## Ba5 P9 (space group Fdd2, #43)
r2SCAN+rVV10 results
remark: metallic, and in good metals electrons carry most of the heat
bulk over shear modulus: 2.13
longitudinal sound speed: 4.11 km/s
transverse sound speed: 2.21 km/s
mean sound speed: 2.47 km/s
Debye temperature: 244 K
minimum lattice thermal conductivity: 0.52 W/(m K)

## Al3 Mo12 Ni1 (space group Pmmm, #47)
r²SCAN results
states at the Fermi level per eV per atom of its element (Mo 4d): 0.50
states at the Fermi level per eV per atom of its element (Ni 3d): 1.12
states at the Fermi level per eV per atom of its element (Al 3p): 0.12

## Ge4 Sr3 Zn2 (space group C2/m, #12)
r²SCAN results
energy of formation: -0.62 eV per atom

## Ni2 Te1 Y2 (space group P6̄m2, #187)
r²SCAN results
electrons per atom (filled shells, Y 4d): 2.1
band centre from the Fermi level (filled shells, Y 4d): -2.64 eV
electrons per atom (filled shells, Ni 3d): 8.8
band centre from the Fermi level (filled shells, Ni 3d): -2.20 eV
electrons per atom (filled shells, Te 5s): 1.7
band centre from the Fermi level (filled shells, Te 5s): -11.75 eV

## C₁₈H₁₀Br₂N₂O₂S (space group C2/c, #15)
r2SCAN+rVV10 results
electron density of states mass: 7.6 m_e
effective density of conduction states at 300 K: 5.3e+20 per cm³
distance to the next conduction band: 0.00 eV
hole mass: 3.6 m_e
hole density of states mass: 4.4 m_e
effective density of valence states at 300 K: 2.3e+20 per cm³

## Fe3 Se4 V1 (space group P4̄, #81)
r²SCAN results
electron density of states mass: 2.2 m_e
effective density of conduction states at 300 K: 8.2e+19 per cm³
distance to the next conduction band of its spin: 0.23 eV
hole mass: 4.3 m_e
hole density of states mass: 7.8 m_e
effective density of valence states at 300 K: 5.4e+20 per cm³

## Gd6H2C3O (space group C2/m)
r²SCAN results
site moments (O): -0.05 μB

## Au1 Li1 S2 Sr1 (space group P2/c, #13)
r²SCAN results
hole mass (at 16° from c): 0.58 m_e
hole mass (at 16° from the normal to the bc plane): 0.85 m_e
hole mass (along b): 1.1 m_e

## Ag2 Ba1 S1 Se3 Si1 (space group Cm, #8)
r2SCAN+rVV10 results
nearest neighbours (Si–S): 2.12 Å
nearest neighbours (Si–Se): 2.27 Å
nearest neighbours (Ag–S): 2.60 Å
nearest neighbours (Ba–S): 3.31 Å

## Ba1 Bi1 Pt1 Sb1 (space group Cmcm, #63)
r2SCAN+rVV10 results
colour CIELAB (L*): 75
colour CIELAB (a*): 0.00
colour CIELAB (b*): 2
colour CIELAB (C*): 3

## Au2 Mg3 Rh1 (space group P4/mmm, #123)
r²SCAN results
interband ε2 (3 eV): 7.8
interband ε2 (5 eV): 2.9

## Cr1 Mg30 O32 Zn1 (space group P4/mmm, #123)
r2SCAN+U shifted to the HSE06 gap results
onset of direct absorption at 1 per μm: 4.22 eV
computed onset above band gap: 1.47 eV
onset of direct absorption at 10 per μm: 6.91 eV
direct absorption at 589 nm: 0.00 per μm
efficiency of an ideal solar cell 0.5 μm thick by direct absorption: 0.8 %